Calculated properties

With r2SCAN-L, we obtain for TaWO4 in P-42_1m a N(E) within ~0.4 eV of EF of 0.356 states/eV per atom.
Calculations on In5Ga2P5As2 in R3m (at 3 gigapascals) with HSE06 hybrid DFT yield a computed Eg (direct) of 1.048 eV.
With r2SCAN meta-GGA, we obtain for zirconium digermanide (ZrGe2) in Fddd (at the lattice parameters of TaGe2) a lowest optical phonon frequency at Γ (imaginary shown as negative) of 126.8 1/cm.
Calculations on Sc2CoAg in P4/mmm with HSE06 hybrid DFT yield a N(E) within ~0.2 eV of EF of 0.467 states/eV per atom, a near-EF spin polarization of 20.12 % and a maximum atom-resolved spin moment of 1.774 μ_B.
With AM05, we obtain for SrCaNi2Zn in Imm2 (at the lattice parameters of SrCaPd2Zn) a N(E) within ~0.2 eV of EF of 0.558 states/eV per atom.
With DFT (PBEsol), we obtain for chalcopyrite-type CuPN2 (remark: doubtful: two programs disagree under PBEsol) an average lattice thermal conductivity at 300 K of 16.28 W/(m K), a phonon thermal conductivity perpendicular to the c-axis at 300 K of 15.49 W/(m K) and an average κL at 300 K (isotopically pure) of 16.35 W/(m K).
Calculations on CdSbP in C2 with DFT (PBEsol) yield a K0 of 40 GPa.
Calculations on Th2NAsO in P3m1 with HSE06 hybrid DFT (remark: doubtful: it includes the strain energy of another functional's geometry) yield an E_form of -2.4 eV atom⁻¹.
With AK13, we obtain for RbKCdO2 in I4mm a computed band-gap energy of 3.0 eV.
Calculations on Sn5SSe3Te in R3m (at the lattice parameters of Pb5SSe3Te) with HSE06 hybrid DFT yield a computed Eg (direct) of 0.318 eV.
With SCAN, we obtain for Mg3Cu2In in P4/mmm ((001) biaxial strain, ε = +1.5%) a computed band-gap energy of 0.0 eV.
With BEEF-vdW, we obtain for HgPb2Sn3Te6 in C2/m a N(E) within ~0.4 eV of EF of 0.317 states/eV per atom.